| crystal | symmetry | system | method | remark | isotropic ⁷³Ge hyperfine coupling a [MHz] | axial ⁷³Ge hyperfine coupling b (A∥ = a + 2b) [MHz] |
|---|---|---|---|---|---|---|
| zinc-blende Si0.5Ge0.5 | F-43m | point defect Ge_{i}, an ordered alloy, charge +1, spin 1/2, about Cs symmetry, nucleus: Ge with 3 Si at 2.39 to 2.42 Å and 1 Ge at 2.48 Å, 3.19 Å from the atom with the most spin | hybrid DFT (HSE06) | this charge is never the stable one; the isotropic part lacks core polarization | -19.1 | -1.22 |
| Ge | - | point defect Ge_{i}, at the measured lattice, charge +1, spin 1/2, about Cs symmetry, nucleus: Ge with 6 Ge at 2.47 to 2.88 Å, part of the defect, 2.49 Å from the atom with the most spin | DD-PBE0 on HSE06 geometries | this charge is never the stable one; the isotropic part lacks core polarization | 1.94 | -4.05 |